DFT results

* orthorhombic CuCa₂Si₂(010) (Cmcm): r2SCAN surface energy σ 0.56 J/m^2
* cubic CaBa(210) (Pm3̄m): r²SCAN+rVV10 (remark: perhaps lowered by a distortion) surface energy σ 0.47 J/m^2
* tetragonal CuBiOSe (P4/nmm): r²SCAN, with faces that a learned potential relaxed and DFT didn't energy of formation of a 5 nm nanocrystal based on surface slabs optimised with an ML potential instead of DFT -0.627 eV per atom
* hexagonal LaHSe (P6₃/mmc): r²SCAN+rVV10 ΔEf -1.78 eV per atom